Crystal, Case, Method, Remark, "Binding energy relative to interstitial F 6.3 Å into amorphous InGaZnO4, bound positive, Fermi level at the amorphous InGaZnO4 valence band edge [eV]", "Binding energy (positive if bound) relative to interstitial F 6.3 Å into the amorphous InGaZnO4, Fermi level at mid-gap of amorphous InGaZnO4 [eV]"
an O vacancy with added F near the interface of amorphous Al2O3 on amorphous InGaZnO4, 0.7 Å into the amorphous InGaZnO4 from interface 2, DFT-r2SCAN, one site in one model; a lower structure may be missing; not checked against measurements, 1.50, 2.27